DFT results

CsTe2O6 (Fd-3m), neutral Cs vacancy, 36-atom cell / r²SCAN / density of states within about 0.4 eV of the Fermi energy 0.074 states/eV per atom
TaNb₁₂Sb₃ (Pmmm, no. 47), substitutional titanium on the niobium site (site 3 of 5), doped with 8.33% titanium / LAK / density of states within about 0.4 eV of the Fermi energy 0.771 states/eV per atom
Sc₂FeAu (P4/mmm, no. 123), neutral scandium antisite on the iron site, 32-atom supercell / r²SCAN / density of states within about 0.4 eV of the Fermi energy 0.568 states/eV per atom
TiNi₂Si₆ (P3̄m1, no. 164) / optB88-vdW / density of states within about 0.4 eV of the Fermi energy 0.395 states/eV per atom
Fe2CoGe (P4/mmm) / PBEsol / density of states within about 0.4 eV of the Fermi energy 0.976 states/eV per atom / spin polarisation near the Fermi level -48.69 % / largest single-site spin moment (m_max) 2.242 μB
ZrNb₃V₈ (P3m1, no. 156), neutral niobium antisite on the vanadium site (site 1 of 4), 36-atom supercell / PBEsol / density of states within about 0.4 eV of the Fermi energy 1.107 states/eV per atom
Ni₅Ga₆ (C2/m, no. 12), neutral oxygen interstitial defect, 33-atom supercell / r2SCAN+rVV10 / density of states within about 0.4 eV of the Fermi energy 0.376 states/eV per atom
HfCu₄Zn (F4̄3m, no. 216), neutral hafnium antisite on the copper site, 24-atom supercell / GAM / density of states within about 0.4 eV of the Fermi energy 0.446 states/eV per atom
SrAl (Cmcm, no. 63), neutral strontium monovacancy, 32-atom supercell / PBEsol / density of states within about 0.4 eV of the Fermi energy 0.735 states/eV per atom
ZrFeCoIn (F-43m), Ta substituting for Zr, 25% Ta / optB88-vdW / density of states within about 0.4 eV of the Fermi energy 0.748 states/eV per atom
SrSb₂ (P2₁/m, no. 11), substitutional lanthanum on the strontium site, 1/8 substitution / WC / density of states within about 0.4 eV of the Fermi energy 0.344 states/eV per atom
MgPt₄Pd₄ (I4/mmm, no. 139), neutral platinum antisite on the palladium site, 27-atom supercell / mBEEF / density of states within about 0.4 eV of the Fermi energy 0.961 states/eV per atom
FeCr₂Te₄ (C2/m, no. 12) / HSE06 / density of states within about 0.4 eV of the Fermi energy 0.256 states/eV per atom / spin polarisation near the Fermi level 19.52 % / largest single-site spin moment (m_max) 3.352 μB
D019 MoCo₃ (P6₃/mmc, no. 194), substitutional vanadium on the cobalt site, 1/18 substitution / r2SCAN+rVV10 / density of states within about 0.4 eV of the Fermi energy 0.728 states/eV per atom / spin polarisation near the Fermi level 0.34 % / net magnetic moment of the simulation cell (spin only) 11.51 μB / largest single-site spin moment (m_max) 1.065 μB
ScHfZr2 (P4/mmm), Ta substituting for Hf, 1 in 8 / mBEEF / density of states within about 0.4 eV of the Fermi energy 1.395 states/eV per atom
Sr₂Ca₂La₄In₇Sn (Cm, no. 8), two solute atoms near each other / r²SCAN / density of states within about 0.4 eV of the Fermi energy 0.598 states/eV per atom / pairwise interaction energy ΔE_int (positive = repulsive) 0.066 eV